Computed values

Formula	Symmetry	System	Functional	Remark	Result
ordered CsO3I0.5Br0.5	No. 8	under biaxial strain of -3% in the (001) plane	PBE0@PBE	-	calculated direct band gap 4.933 eV
orthorhombic magnesium silicon nitride	-	-	PET-OMAD-S (machine-learned potential)	-	formation energy per atom -1.31 eV atom⁻¹
ordered Ta0.5Nb0.5N	No. 187	-	PET-MAD-S 1.6 (machine-learned potential)	-	formation energy per atom -1.31 eV atom⁻¹
lead mercury selenide (PbHgSe2)	No. 8	-	r2SCAN+rVV10	-	crystal density 8.057 g/cm³; average nearest-neighbor distance ⟨dNN⟩ 2.682 Å; lattice constant a 11.91 Å; unit-cell edge length b 4.277 Å; length of lattice vector c 4.579 Å; conventional unit cell angle β 90.20 °
Ni-Ga-Sn compound NiGaSn	No. 107	-	PET-OMat-S (machine-learned potential)	-	lowest Γ-point phonon frequency excluding acoustic modes (imaginary reported as negative) 30.89 cm-1
VWSe4	-	sheet, on the lattice of MoWSe4	WC	doubtful	spin polarisation in the vicinity of the Fermi level -18.92 %
In2NSb	P3m1	-	r2SCAN meta-GGA	-	formation energy per atom 0.12 eV atom⁻¹
Pb3ZrTi2O9	Pm	-	MACE-MPA-0 (machine-learned potential)	-	formation energy per atom -2.50 eV atom⁻¹